Rb2LaPuTe4 (P2/m) / r2SCAN+rVV10 / effective valence band density of states (300 K): 8.7e+18 cm⁻³ / energy offset ΔE to the next same-spin valence band: 0.29 eV / E_VBM − E_VBM(opposite spin): 0.66 eV
La2NiIrO6 (P21/c) / r2SCAN+U / effective valence band density of states (300 K): 1.7e+20 cm⁻³ / energy offset ΔE to the next same-spin valence band: 0.00 eV / E_VBM − E_VBM(opposite spin): 0.19 eV
LiCd2CrF8 (Cmmm) / r2SCAN+U / effective valence band density of states (300 K): 4.8e+20 cm⁻³ / energy offset ΔE to the next same-spin valence band: 0.00 eV / E_VBM − E_VBM(opposite spin): 1.58 eV
V4O3F9 (P1) / r2SCAN+U / effective valence band density of states (300 K): 4.8e+20 cm⁻³ / energy offset ΔE to the next same-spin valence band: 0.03 eV / E_VBM − E_VBM(opposite spin): 0.03 eV